| crystal | system | method | remark | stable charge with the Fermi level at the VBM of amorphous In3GaZn2O8 [e] | stable charge with the Fermi level at the CBM of amorphous In3GaZn2O8 [e] |
|---|---|---|---|---|---|
| Mg on In's site near the interface of amorphous HfO2 on amorphous In3GaZn2O8 | 1.1 Å into the amorphous In3GaZn2O8 from interface 2, at a site bonded to 6 O | DFT (r2SCAN) | one site in one model; shallow levels aren't counted | 1 | -1 |